Simulation summary

InGaZnO4 quenched into the amorphous state at 270 K ps⁻¹, O atom (neighbours Zn at 1.92 Å (which has 4 O), Zn at 1.95 Å (4 O), Zn at 1.99 Å (4 O), Zn at 2.03 Å (4 O); 3.13 Å from the defect) at an O vacancy (charge +2; the missing O was bonded to 2 In and 2 Zn; nearest metals In at 2.2 Å, In at 2.4 Å, Zn at 2.7 Å, Zn at 2.9 Å and Zn at 3.1 Å); LAK with a full core hole on r2SCAN geometries (remark: such values missed their lab check; a learned potential made the glass); E_onset(with defect) − E_onset(without defect) for the same atom's O K-edge absorption: -0.12 eV; defect-induced shift of the same atom's O K-edge absorption centroid: 0.04 eV